| Compound | Case | Method | Remark | Work function change upon coating [eV] |
|---|---|---|---|---|
| bare Ta(110) surface | ordered monolayer of the carboxylic acid C13H10O2 (R-COOH → RCOO* + ½ H2, R = biphenyl-4-yl), areal density 3.72 nm⁻², 2-molecule supercell | BEEF-vdW on rev-vdW-DF2 geometries | this kind of calculation missed its lab check; such changes were mostly too negative; a carboxylate has bent over, and binds through its carbon too | -1.17 |